According to PBEsol, Ta substituting for Zr in Zr2TiIn in P4/mmm (1 in 16) has a near-Fermi-level density of states (DOS, window half-width ≈ 0.4 eV) of 1.094 states/eV per atom. At the HISS level, Hf2In3Ti4 in C2/m shows a near-Fermi-level density of states (DOS, window half-width ≈ 0.4 eV) of 0.499 states/eV per atom. At the MACE-MPA-0 (machine-learned potential) level, gold incorporated on the rhodium sublattice (site 2 of 2) in HfNbRh6 in P-6m2 (substitution level 1/18) shows a substitution energy E_sub of 0.50 eV. At the HSE06 level, KNa7O4 in P3m1 (remark: doubtful) shows a hole effective mass (harmonic mean over directions) of 1.921 m_0. At the PBEsol level, InGa3V4O16 in C2 (remark: doubtful) shows a hole effective mass (harmonic mean over directions) of 1.101 m_0. According to EAM (force field), CoNi3Cu10 in C2 has a G_VRH of 61.19 GPa, a VRH Young's modulus of 158.7 GPa, a maximum zone-centre vibrational frequency of the computational cell of 293.4 1/cm, a mixing energy relative to Co2Cu5 and Ni2Cu5 in the Immm structure of 0.076 meV atom⁻¹, a Voigt-Reuss-Hill Poisson ratio ν_VRH of 0.296 and a speed of sound (longitudinal, polycrystalline) of 4.872 km/s. At the HSE06 level, CaS2Y in P4/mmm shows a theoretical electronic band gap of 0.00 eV. According to HISS+SOC, the (11-20) surface of Cs5CuBi2 in R-3m (16.1 Å film) has a CBM depth below vacuum of 1.82 eV. At the PET-MAD-S 1.6 (machine-learned potential) level, Cl substituting for S (next to 2 Mo and 1 V) in ZrMo2VS8 in Pmm2 (1 in 16) (remark: doubtful: it includes the strain energy of another functional's geometry) shows a substitution energy E_sub of -0.17 eV. According to r2SCAN+rVV10, a 2D form of MnNiS4 in C2/m (1 ML) has a formation energy from the elements of -0.56 eV/atom. According to SOGGA, the (10-10) surface of CaAg2In in P63/mmc (12.3 Å film) has an E_vac − E_F of 3.32 eV. At the TM level, YAu2Al2 in I4/mmm shows a near-Fermi-level density of states (DOS, window half-width ≈ 0.2 eV) of 0.488 states/eV per atom. At the PBEsol+DMFT level, a neutral indium vacancy in AgIn3Rh2Y3 in P31m (27 atoms/cell) shows a long-time d-shell moment in the paramagnet (maximum over sites) of 0.047 μB and a max. d-shell μ_inst of 1.170 μB. At the HSE12s level, AgAl2Au2Sr in P-3m1 shows a theoretical electronic band gap of 0.00 eV. According to rVV10, a 2D form of HIOPb in C2/m (1 ML) has a CBM depth below vacuum of 3.34 eV. At the r2SCAN level, AuRh2Y4(10-11) surface in R-3m (t_film = 12.4 Å) shows a specific surface energy of 1.24 J/m².